BN (F-43m), Si on B's site next to interstitial H, charge +1, spin 1/2, about C3v symmetry, nucleus: Si with 1 H at 1.63 Å and 4 N at 1.70 Å, part of the defect, 1.63 Å from the atom with the most spin by HSE (remark: this charge is never the stable one; the isotropic part lacks core polarization) => isotropic hyperfine constant a(²⁹Si) 19.7 MHz, anisotropic ²⁹Si hyperfine constant b (A∥ = a + 2b) -8.22 MHz
a-InZnO (In:Zn = 5:1), In atom (bonded to 6 O; 3.84 Å from the defect) at an O vacancy holding one H (charge -1; as H on metal; the missing O was bonded to 3 In; nearest metals In at 1.7 Å, In at 1.9 Å, In at 2.3 Å, Zn at 3.0 Å and In at 3.8 Å) by LAK on r2SCAN geometries (remark: such values missed their lab check, which had only other elements; a learned potential made the glass; it may ionize in a larger cell; metals trap two of the electrons, and in HSE06 such forms are almost never as stable as charge +1) => C_Q (e²qQ/h) of ¹¹⁵In -160 MHz
initially clean GaAs(110) after adsorption of 5.9 H atoms per nm², 1.35 nm² supercell by RPBE//r2SCAN+rVV10 (remark: r2SCAN+rVV10 missed its lab check on level shifts) => modification-induced vacuum level shift, measured against the potential deep inside the slab -0.08 eV
clean InP(110) surface, C atom (in C6H18N3Sn; bonded to 3 H and N; C-N 1.48 Å; one of 2 alike) of reacted Sn(NMe2)4 (split into C6H18N3Sn (on In) and C2H6N (on P)), surface coverage 0.68 nm⁻² by r2SCAN ΔSCF on r2SCAN+rVV10 geometries (remark: not checked against measurements; other products may be lower) => C 1s core-level shift relative to C bonded to 3 H and N in gas-phase Sn(NMe2)4 -0.66 eV, ΔBE_initial(C 1s) vs. C bonded to 3 H and N in Sn(NMe2)4(g) 0.88 eV, final-state (screening) part of the C 1s shift relative to C bonded to 3 H and N in gaseous Sn(NMe2)4 -1.54 eV